crystal  symmetry  system  functional  result
Mn3RhN  Pm-3m, cubic  pressurized to 12 GPa  DFT (LDA)  volume per atom 10 Å3/atom
Mg2Cd  Fm-3m, cubic  fixed Mg2Sn cell  DFT-PBEsol  near-Fermi-level density of states (DOS, window half-width ≈ 0.2 eV) 0.499 states/eV per atom; ⟨vF⟩ 9.323 10⁵ m/s; directionally averaged bare plasma frequency 7.050 eV; direction-averaged ρλ 10.24 10⁻¹⁶ Ω m²